r2SCAN+rVV10 gives neutral Co(Cr) in tetragonal Co2CrTi (space group P4/mmm) (32-atom host supercell, chemical potentials taken from the elemental phases) (remark: doubtful: it includes the strain energy of another functional's geometry) a defect formation enthalpy ΔHf of 0.3 eV. r2SCAN meta-GGA gives a neutral P vacancy (next to 3 Ga and 1 In) in In2Ga2P3Sb (space group P1) (32-atom cell, from the pure elements) a defect formation enthalpy ΔHf of 3.3 eV. r2SCAN+SOC gives neutral V(Mg) (next to 2 In and 10 Mg) in monoclinic InMg7 (space group C2/m) (in the indium-rich limit, using a cell of 32 atoms) (remark: doubtful: it includes the strain energy of another functional's geometry) a defect formation enthalpy ΔHf of 0.7 eV. MS1 predicts that neutral Au(La) in cubic AuCaLaSn (space group F-43m) (32-atom host supercell, chemical potentials taken from the elemental phases) (remark: doubtful: it includes the strain energy of another functional's geometry) has a defect formation enthalpy ΔHf of 2.2 eV. HSE06 hybrid DFT gives a neutral Pd vacancy in MgScPdNi (space group F-43m) (32-atom cell, from the pure elements) (remark: doubtful: it includes the strain energy of another functional's geometry) a defect formation enthalpy ΔHf of 2.0 eV. r2SCAN+rVV10 gives neutral V(Ru) in rhombohedral F6GaRu (space group R-3) (32-atom host supercell, chemical potentials taken from the elemental phases) a defect formation enthalpy ΔHf of 3.9 eV. HSE06 hybrid DFT predicts that neutral Zr(i) in trigonal F6Na2Zr (space group P-31m) (27-atom host supercell, chemical potentials taken from the elemental phases) (remark: doubtful: it includes the strain energy of another functional's geometry) has a defect formation enthalpy ΔHf of 4.3 eV. r2SCAN meta-GGA gives neutral C(i) in orthorhombic Nb14RhW (space group Cmmm) (32-atom host supercell, chemical potentials taken from the elemental phases) a defect formation enthalpy ΔHf of -0.7 eV. r2SCAN meta-GGA gives a neutral N interstitial in YSc2InN4 (space group Pmmm) (32-atom cell, from the pure elements) a defect formation enthalpy ΔHf of 2.3 eV. r2SCAN meta-GGA predicts that neutral V(Ru) in tetragonal Co4Ni2Ru (space group I4mm) (35-atom host supercell, chemical potentials taken from the elemental phases) has a defect formation enthalpy ΔHf of 0.3 eV. r2SCAN meta-GGA predicts that a neutral Ti-on-Ta antisite in TiTaCo2Al4 (space group P4mm) (32-atom cell, from the pure elements) has a defect formation enthalpy ΔHf of -0.5 eV. SevenNet-l3i5 (machine-learned potential) gives neutral V(P) (site 4 of 4) in monoclinic AsGaIn2P2 (space group Pm) (24-atom host supercell, chemical potentials taken from the elemental phases) a defect formation enthalpy ΔHf of 2.2 eV.